When a surface Ni atom (bonded to H and 4 Si, and to Ge of the adsorbate; 0.1 Å above the adsorbate-free surface's top heavy atom) beside reacted GeH4 (split into GeH3 (on Ni and Si) and H (on Si)) on bare NiSi(010), in the setting Pnma, whose b is the shortest axis (coverage 0.89 per nm²) is calculated with r²SCAN on r²SCAN+rVV10 geometries (remark: the thin slab distorts; the surface is metastable, as it has a lower form; other products may be lower), the ground-state q_Bader(Ni) is -0.41 e and the Q_Bader of Ni (final state, incl. core-hole charge) is -0.03 e.
When a surface Ni atom (bonded to 6 Al and 4 Ni, and to W of the adsorbate; 0.2 Å below the adsorbate-free surface's top heavy atom) beside reacted WCl6 (split into Cl4W (on Al and Ni) and 2 × Cl (on Al and Ni)) on pristine NiAl(110) (coverage 1.08 × 10¹⁴ cm⁻²) is calculated with r²SCAN on r²SCAN+rVV10 geometries (remark: other products may be lower), the ground-state q_Bader(Ni) is -1.97 e and the Q_Bader of Ni (final state, incl. core-hole charge) is -1.25 e.